LiCdInSe3 (Cm), -1.2% biaxial strain in the (001) plane | DFT (r2SCAN) | computed bandgap energy 1.56 eV
Ta3InB (Pm-3m), with the lattice vectors of Zr3InB | hybrid DFT (HSE06) | computed bandgap energy 0.00 eV
MgHg2SSe2 (Cmc21) | hybrid DFT (HSE06) | computed bandgap energy 1.29 eV
Be4TeO7 (F-43m) | hybrid DFT (HSE06) | computed bandgap energy 3.51 eV
Ag4CuAu3Bi4 (I-42m) | HISS | computed bandgap energy 0.00 eV
ordered InP0.8Sb0.2 (R3m) | hybrid DFT (HSE06) | computed bandgap energy 0.00 eV
zeta′-Au5Sn, 15 GPa | r2SCAN+rVV10 | computed bandgap energy 0.00 eV; vs expt.: Au5Sn (R32) at ambient pressure: band gap = 0 eV (a metal, no gap)
Al3BP2As2 (Pmm2) | r2SCANh | computed bandgap energy 1.50 eV